Simulation summary

V<sub>2</sub>BeC<sub>2</sub> (#164) was studied in DFT-r2SCAN, where its calculated band gap equals 0.00 eV.
Within DFT-HSE06, ordered Hg<sub>0.75</sub>Zn<sub>0.25</sub>Te (#121) is found to have a calculated band gap of 0.00 eV.
Within vdW-DF3-opt2, BiTeF (#156) is found to have a calculated band gap of 1.01 eV.
Bi<sub>2</sub>Pt<sub>2</sub>O<sub>7</sub> (#227) was studied in DFT-PBEsol, where its ΔE<sub>f</sub> equals -0.96 eV per atom.